Simulation summary

- monoclinic HfO2 (space group P21/c), S on O's site next to W on Hf's site, in its lowest form at each charge: HSE06 (remark: not checked against measurements) Ω$_{rel}$ for q = +2 with E$_F$ at the valence-band maximum -0.3 Å3, defect relaxation volume in charge state +2 at E$_F$ = E$_{CBM}$ -0.2 Å3, slope of defect formation energy vs. (001) biaxial tensile strain, charge state +2, Fermi level at VBM -134 meV/%, strain derivative of the defect formation energy under uniaxial tension along [100], charge state +2, Fermi level at the VBM 72 meV/%
- α-cristobalite SiO2(101) with 4.9 single silanols per nm², band of the bend of OH bonded to Si (the higher in wavenumber of 2 such; one mode per cell) at the reacting site after the step Zn-O-H* + Hf(NMe2)4 → Zn-O-Hf(NMe2)3* + HNMe2 (earlier: ZnMe2 binds at O-H and loses Me as CH4, then H2O replaces the grafted group's Me with OH, releasing CH4), 1.6 nm² cell: PBEsol (remark: such values missed their lab check in r2SCAN+rVV10; the product may have lower forms) harmonic vibrational wavenumber ν̃ 1187 cm-1